Calculated properties

MACE-MPA-0 (machine-learned potential) gives orthorhombic Cu₂InSb (No. 26) a Debye temperature from elastic constants of 175.2 K.

PET-OMat-S (machine-learned potential) predicts that Mg2NiS2O2 (Cmmm) has a Debye temperature from elastic constants of 525.3 K.

PET-MAD-S 1.6 (machine-learned potential) predicts that Cs2LiSb (Cmcm) has a Debye temperature from elastic constants of 117.9 K.

DFT-r2SCAN predicts that triclinic Mg₂Hg₄S₂Te₃Se (No. 1) has a Debye temperature from elastic constants of 163.7 K.

DFT-r2SCAN gives Ag8Ga2Sb (C2/m) a Debye temperature from elastic constants of 199.6 K.

DFT-PBEsol predicts that orthorhombic SrAgAl₂Si (No. 44) has a Debye temperature from elastic constants of 394.9 K.

DFT-PBEsol predicts that Hf2IrRhAs2 (P-4m2) has a Debye temperature from elastic constants of 286.2 K.

DFT-PBEsol predicts that hexagonal KHBr₂ (No. 194) has a Debye temperature from elastic constants of 90.10 K.

DFT-PBEsol gives triclinic RbCdInIBr₅ (No. 1) a Debye temperature from elastic constants of 102.0 K.

HSE12 predicts that orthorhombic Nb₂Au (No. 69) has a Debye temperature from elastic constants of 220.9 K.

PET-OMat-S (machine-learned potential) gives monoclinic Y₂CoInGa (No. 8) a Debye temperature from elastic constants of 221.0 K.

DFT-PBEsol predicts that orthorhombic BaSr₂O₃ (No. 71) has a Debye temperature from elastic constants of 377.1 K.

DFT-r2SCAN predicts that TiRu4Ge3 (Pmmm) has a Debye temperature from elastic constants of 412.9 K.

PET-MAD-S 1.6 (machine-learned potential) gives Ba4InGa3Bi4 (P3m1) a Debye temperature from elastic constants of 158.2 K.

DFT-r2SCAN gives Hf3AlN (Cmcm) a Debye temperature from elastic constants of 395.1 K.

DFT-r2SCAN predicts that monoclinic Y₂Cu₃Ga₂ (No. 12) has a Debye temperature from elastic constants of 318.5 K.